First-principles data

Crystal & Symmetry & Case & Functional & Remark & E_vac − E_CBM [eV] \\
\hline
(110) CuPN₂ surface & No. 122 & terminated by N over CuP, from the bulk band edges & HSE06 & - & 2.89 \\
(110) chalcopyrite-ordered GaSb₀.₅As₀.₅ surface & - & terminated by Ga over SbAs, from the bulk band edges & HSE06 & - & 3.93 \\
Ca2Fe(PO4)2·4H2O & P-1 & (100) surface, ending in O over H, from the bulk band edges & r2SCAN+U & - & 1.51 \\
ScAlCO & P63mc & (11-20) surface, ending in ScAlCO over ScAlCO, from the bulk band edges & HSE06 & - & 2.39 \\
(100) cubic antiperovskite Ca₃GeO surface & No. 221 & terminated by half a plane of Ca₂O over CaGe, from the bulk band edges & HSE06 & The ionisation energy lies outside the usual range, so it may be wrong & 1.05 \\
Na2NiCrF7 & Imma & (010) surface, ending in half a plane of NaNiF over 2 F, from the bulk band edges & HSE06 & - & 2.31 \\
AgCuGa2O4 & P-6m2 & (10-10) surface, ending in CuO2 over 2 Ga, from the bulk band edges & r2SCAN & - & 4.54 \\
(101̄) cryolite-type Na₃VF₆ surface & - & terminated by F over F, from the bulk band edges & r2SCAN+U & - & 3.83 \\